Calculated properties

According to r2SCAN meta-GGA, rubidium replacing barium in triclinic Ga2Ni3Ba [P-1] (1/4 substitution) has a ΔE_sub of 1.6 eV. According to OFR2, silicon replacing aluminum in trigonal TaAlC2 [P3m1] (1/9 substitution) (remark: doubtful: it includes the strain energy of another functional's geometry) has a ΔE_sub of 0.5 eV.